Calculated properties

Calculations on a Zn dopant on a Si site (Zn_Si) in trigonal Si2Ta in P3_112 (1 in 18) with DFT (r2SCAN) yield an average DOS within approximately ±0.4 eV of the Fermi level of 0.265 states/eV per atom.

With r2SCAN+D3(BJ)-ATM, we obtain for the (101) face of tetragonal Cs2I4Te in I4/mmm (6.4 Å film) an E_vac − E_VBM of 5.21 eV.

Calculations on Zn substituting for Al in In3Ga3Al2P8 in P222 (1 in 4) with DFT (PBEsol) yield a calculated largest gap near E_F of 1.206 eV and a calculated HOMO-LUMO energy gap ΔE_HL of 0.000 eV.

With DFT (LDA), we obtain for the (110) face of cubic HNZr in F-43m (8.8 Å film) (remark: doubtful: it includes the strain energy of another functional's geometry) an E_surf of 1.61 J m⁻².

Calculations on LaOAt in P4/nmm with HSE06+D3 yield a calculated lowest direct bandgap of 4.306 eV.

Calculations on orthorhombic ordered WSe0.5Te1.5 in Pmc2_1 with PET-MAD-S 1.6 (machine-learned potential) (remark: doubtful: it includes the strain energy of another functional's geometry) yield an E_f of -0.20 eV atom⁻¹.

With DFT (r2SCAN), we obtain for hexagonal Fe2MnNi in P-6m2 (remark: doubtful) a lowest optical-branch frequency at the BZ center (negative for an imaginary mode) of -89.24 cm⁻¹.

With DFT (LDA), we obtain for a neutral vacancy on the Rh sublattice (V_Rh) in rhombohedral Nb7Rh in R-3m (32-atom cell, Nb-rich) (remark: doubtful: it includes the strain energy of another functional's geometry) a ΔE_f of 3.22 eV.

Calculations on a neutral vacancy on the Ni sublattice (V_Ni) (6-fold site) in rhombohedral Ni7Ti6 in R-3m (52-atom cell) with DFT (r2SCAN) yield a mean radial shift ⟨Δr⟩ of the defect's first neighbours (negative if inward) of -0.092 angstrom and a maximum host-atom displacement Δr_max of 0.101 angstrom.

With N12, we obtain for the (100) face of orthorhombic Ga2IrO6 in Pnnm (9.0 Å film) an average DOS within approximately ±0.2 eV of the Fermi level of 0.589 states/eV per atom.

With DFT (r2SCAN), we obtain for rhombohedral Co3Fe in R-3m an average DOS within approximately ±0.4 eV of the Fermi level of 0.744 states/eV per atom, a spin polarisation near the Fermi level of -63.95 % and a maximum local spin moment of 2.830 Bohr magnetons.

Calculations on the (100) surface of Pd7Ni5 in C2/m (5.4 Å film) with DFT (r2SCAN) yield an E_vac − E_F of 4.84 eV.

With PBEsol+D3(BJ), we obtain for β-O4SiSr2 a calculated largest gap near E_F of 4.533 eV and a calculated HOMO-LUMO energy gap ΔE_HL of 4.533 eV.

Calculations on a Te dopant on a S site (Te_S) (site 2 of 3) in monoclinic BeS3Se3Zn5 in Cm (1 in 9) with hybrid DFT (HSE06) yield a calculated largest gap near E_F of 2.831 eV and a calculated HOMO-LUMO energy gap ΔE_HL of 2.831 eV.

With DFT (r2SCAN), we obtain for the (100) surface of Li2MgTiO4 in I-4m2 (8.1 Å film) an E_surf of 0.75 J m⁻².

Calculations on triclinic Co2Sc2Zr3 in P-1 with HSE12 yield an average DOS within approximately ±0.4 eV of the Fermi level of 0.737 states/eV per atom.

Calculations on a neutral C vacancy in Ta3NbC2N2 in P-6m2 (32-atom cell) with r2SCAN+SOC yield an average DOS within approximately ±0.4 eV of the Fermi level of 0.433 states/eV per atom.

Calculations on monoclinic AgInO8SSe in Cm with MS2 (remark: doubtful: it includes the strain energy of another functional's geometry) yield a mixing enthalpy with respect to C2/m AgInSe2O8 and C2/m AgInS2O8 of 3.995 meV atom⁻¹.

Calculations on tetragonal CoF4Rb2 in I4/mmm with DFT (r2SCAN) yield a lattice parameter along the a axis of 4.130 angstrom, a c of 13.62 angstrom, a ρ of 4.371 g/cm3, a mean nearest-neighbour distance of 2.256 angstrom and a separation of the closest pair of atoms of 2.005 angstrom. As measured, CoF4Rb2 (I4/mmm) has a = 4.135, c = 13.67 Å (K2NiF4 type).

Calculations on a Li dopant on an In site (Li_In) in 3R-AgInO2 (1 in 7) with DFT (r2SCAN) yield a lattice parameter along the a axis of 3.254 angstrom, a c of 18.78 angstrom, a mean dopant-site bond length (CN = 6) of 2.192 angstrom and a change in cell volume per atom of -3.084 %.

With DFT (r2SCAN), we obtain for Al7SiP6As2 in Imm2 (far pair) a lattice parameter along the a axis of 7.853 angstrom, a unit-cell edge length b of 7.844 angstrom, a c of 21.57 angstrom and a minimum distance between the two silicon atoms of 6.567 angstrom.

Calculations on tetragonal La4OSn2 in I4/mmm with DFT (PBEsol) yield a cell volume per atom of 28.6 A^3/atom.

Calculations on a neutral vacancy on the Br sublattice (V_Br) (site 1 of 2) in rhombohedral Br6MnNa2Pb in R3 (30-atom cell) with r2SCAN+rVV10 yield a net spin magnetic moment per cell of 14 Bohr magnetons and a maximum local spin moment of 4.608 Bohr magnetons.

Calculations on orthorhombic Al3Ti2Zn in Cmmm with DFT (PBEsol) yield a θ_D^el of 574.4 K.